Computed values

orthorhombic NbW (space group No. 65) / PBE / density of states within about 0.2 eV of the Fermi energy: 0.645 states/eV per atom / mean Fermi speed: 7.193 10⁵ m/s
AgAl4 (space group I4/mmm), on the lattice of CuAl4 / LDA / density of states within about 0.2 eV of the Fermi energy: 0.308 states/eV per atom
cubic FeHfSr₂O₆ (space group No. 225) / AM05 / density of states within about 0.2 eV of the Fermi energy: 0.371 states/eV per atom / spin polarization near the Fermi level: -99.99 % / maximum site-projected spin moment: 1.695 μB
rhombohedral CuMgPI (space group No. 160) / LDA / density of states within about 0.2 eV of the Fermi energy: 0.746 states/eV per atom / mean Fermi speed: 2.988 10⁵ m/s / maximum site-projected spin moment: 0.000 μB